DFT results

formula, case, method, remark, result
formation of Ru(CO)4* and CO* from Ru(CO)5* on ruthenium (0001) precovered with NH at an areal density of 7.5 × 10¹⁴ cm⁻², slab cell with a surface area of 1.59 nm², harmonic transition-state theory on optB88-vdW//rev-vdW-DF2, "the same calculation in rev-vdW-DF2 missed its lab check on clean surfaces' barriers; the layer has a lower arrangement that the search missed; any barrier to entering the layer is left out; may be too fast, as any rise to the separated fragments isn't counted", decadic logarithm of the reactive sticking coefficient at 300 °C in the absence of blocking by the layer 0.0
the reaction MoF5* → MoF4* + F* on Mo(110) precovered with 10.7 CO per nm², 1.12 nm² cell, harmonic transition-state theory on rev-vdW-DF2, "this method missed its lab check on clean surfaces' barriers; any barrier to entering the layer is left out; may be too fast, as any rise to the separated fragments isn't counted", decadic logarithm of the reactive sticking coefficient at 300 °C in the absence of blocking by the layer 0.0
the reaction CH3CH2OH* → CH3CH2O* + H* on Rh(111) precovered with 1.9 (EtCp) per nm², 1.57 nm² cell, harmonic transition-state theory on RPBE//rev-vdW-DF2, any barrier to entering the layer is left out, decadic logarithm of the reactive sticking coefficient at 300 °C in the absence of blocking by the layer -11.8
reaction Ir(cod)(Cp)* → Ir(cyclo[CCHCHCHCH])(cod)* + H* on Ir(211) precovered with 7.7 NH per nm², "1.82 nm² cell, cod: 1,5-cyclooctadiene", harmonic transition-state theory on optB88-vdW//rev-vdW-DF2, "the same calculation in rev-vdW-DF2 missed its lab check on clean surfaces' barriers; any barrier to entering the layer is left out; may be too fast, as any rise to the separated fragments isn't counted", decadic logarithm of the reactive sticking coefficient at 300 °C in the absence of blocking by the layer -3.2
surface step Al(CH3)3(ads) → Al(CH3)2(ads) + CH3(ads) on Al/Rh-terminated RhAl(110) with a preadsorbed F coverage of 11.9 nm⁻², slab cell with a surface area of 1.01 nm², harmonic transition-state theory on optB88-vdW//rev-vdW-DF2, "the same calculation in rev-vdW-DF2 missed its lab check on clean surfaces' barriers; the layer has a lower arrangement that the search missed; the saddle has no imaginary mode on a rigid slab; the surface itself rearranges; counts from the reactant's rearranged layer; may include a further rebuilding of the surface; may be too fast, as any rise to the separated fragments isn't counted", decadic logarithm of the reactive sticking coefficient at 300 °C in the absence of blocking by the layer 0.0
elementary step Al(N(CH3)2)3* → Al(N(CH3)2)2* + N(CH3)2* on a CO-precovered (8.5 nm⁻²) Al/Ni-terminated NiAl(110) slab, slab cell with a surface area of 1.64 nm², harmonic transition-state theory on optB88-vdW//rev-vdW-DF2, "the same calculation in rev-vdW-DF2 missed its lab check on clean surfaces' barriers; the surface itself rearranges; any barrier to entering the layer is left out; may be too fast, as any rise to the separated fragments isn't counted", decadic logarithm of the reactive sticking coefficient at 300 °C in the absence of blocking by the layer -5.9
the reaction Ni(PF3)4* → Ni(PF3)3* + PF3* on Ni/Si-terminated NiSi(111), -, harmonic transition-state theory on optB88-vdW//rev-vdW-DF2, the same calculation in rev-vdW-DF2 missed its lab check on barriers, log10 of the fraction of gas-phase collisions with the surface that lead to reaction at 300 °C -7.4
reaction Cu(acac)2* → Cu(acac)* + acac* on Al-terminated θ-CuAl2(001) precovered with 1.6 acac per nm², "1.83 nm² cell, acac: acetylacetonate", harmonic transition-state theory on RPBE//rev-vdW-DF2, "the saddle has no imaginary mode on a rigid slab; the surface itself rearranges; the layer rearranges into a higher form than its reference, and a lower one may exist; the saddle is mainly another motion than the bond's breaking; may be too fast, as any rise to the separated fragments isn't counted", decadic logarithm of the reactive sticking coefficient at 300 °C in the absence of blocking by the layer -1.8
splitting of surface-bound CoH(PF3)4 into surface-bound Co(PF3)4 and H on the Co/Si-terminated (100) face of CoSi already carrying 5.1 CH3 adsorbates per square nanometer, slab cell with a surface area of 1.56 nm², harmonic transition-state theory on optB88-vdW//rev-vdW-DF2, "the same calculation in rev-vdW-DF2 missed its lab check on clean surfaces' barriers; the barrier may be too high, as the path starts above the reactants' lowest state; may be too fast, as any rise to the separated fragments isn't counted", decadic logarithm of the reactive sticking coefficient at 300 °C in the absence of blocking by the layer -2.5
the reaction Co(acac)3* → Co(CH3C(O)CHC(CH2)O)(acac)2* + H* on Si-terminated CoSi2(111) precovered with 5.4 Cl per nm², "1.49 nm² cell, acac: acetylacetonate", harmonic transition-state theory on RPBE//rev-vdW-DF2, "any barrier to entering the layer is left out; may be too fast, as any rise to the separated fragments isn't counted", decadic logarithm of the reactive sticking coefficient at 300 °C in the absence of blocking by the layer -35.1
elementary step SiH4* → SiH3* + H* on the Si termination of TaSi2(10-12) at 17.7 nm⁻² Ta precoverage, slab cell with a surface area of 1.53 nm², harmonic transition-state theory on rev-vdW-DF2, this method missed its lab check on clean surfaces' barriers; the layer has a lower arrangement that the search missed, log10 of the fraction of gas-phase collisions with the surface that lead to reaction at 300 °C 0.0
the reaction MoF5* → MoF4* + F* on Si-terminated Mo3Si(110) precovered with 7.4 Cl per nm², 1.35 nm² cell, harmonic transition-state theory on rev-vdW-DF2, "this method missed its lab check on clean surfaces' barriers; the saddle has no imaginary mode on a rigid slab; the layer rearranges into a higher form than its reference, and a lower one may exist; any barrier to entering the layer is left out; may be too fast, as any rise to the separated fragments isn't counted", decadic logarithm of the reactive sticking coefficient at 300 °C in the absence of blocking by the layer -1.9
reaction NiCp(NO)* → Ni(NO)* + (Cp)* on Si-terminated NiSi2(111) precovered with 7.8 Cl per nm², slab cell with a surface area of 1.15 nm², harmonic transition-state theory on r2SCAN+rVV10//rev-vdW-DF2, "the same calculation in rev-vdW-DF2 missed its lab check on clean surfaces' barriers; the surface itself rearranges; the layer rearranges into a higher form than its reference, and a lower one may exist; any barrier to entering the layer is left out; only an estimate, as no saddle converged; may be too fast, as any rise to the separated fragments isn't counted", decadic logarithm of the reactive sticking coefficient at 300 °C in the absence of blocking by the layer -13.6
chlorine transfer to the surface (Si2Cl6* → SiCl2SiCl3* + Cl*) on tetragonal MoSi2(112) with Si termination and an initial Si adatom density of 16.9 nm⁻², slab cell with a surface area of 1.24 nm², harmonic transition-state theory on r2SCAN+rVV10//rev-vdW-DF2, "the same calculation in rev-vdW-DF2 missed its lab check on clean surfaces' barriers; the layer has a lower arrangement that the search missed; the surface itself rearranges; counts from the reactant's rearranged layer; DFT didn't follow the whole path; may be too fast, as any rise to the separated fragments isn't counted", log10 of the fraction of gas-phase collisions with the surface that lead to reaction at 300 °C -1.5
reaction Al(CH3)2Cl* → Al(CH3)2* + Cl* on Al-terminated γ-TiAl(110) precovered with 3.7 CH3CH(CH3)O per nm², slab cell with a surface area of 1.37 nm², harmonic transition-state theory on optB88-vdW//rev-vdW-DF2, "the same calculation in rev-vdW-DF2 missed its lab check on clean surfaces' barriers; the layer rearranges into a higher form than its reference, and a lower one may exist; the search may have missed a lower arrangement of the layer; any barrier to entering the layer is left out; no saddle, as the path falls straight to the products; may be too fast, as any rise to the separated fragments isn't counted", decadic logarithm of the reactive sticking coefficient at 300 °C in the absence of blocking by the layer -4.2
elementary step Si3H8* → SiH3SiH2SiH2* + H* on NbSi2(10-12) (Si termination) with CH3O pre-adsorbed at 7.8 per nm², slab cell with a surface area of 1.53 nm², harmonic transition-state theory on RPBE//rev-vdW-DF2, "the barrier may be too high, as the path starts above the reactants' lowest state; the surface itself rearranges; the layer rearranges into a higher form than its reference, and a lower one may exist", decadic logarithm of the reactive sticking coefficient at 300 °C in the absence of blocking by the layer -31.8